Simulation summary

Task: estimate the r²SCAN+rVV10 result for the etch step (*Si)CH3 + *Si-H → *Si-*Si + CH4(g) (CH4 leaving, with a neighbour's H; once the site has reacted with 2 H2) on H/4H-SiC(000-1) at a coverage of one H on every surface C site (0.98 nm² slab model) (remark: on the hexagonally stacked one of this polytype's two terraces; charges from the smooth valence density).
Answer: Bader effective charge of the reacting C atom at the reaction's saddle point -0.28 e and Bader effective charge of the reacting H atom at the reaction's saddle point -0.22 e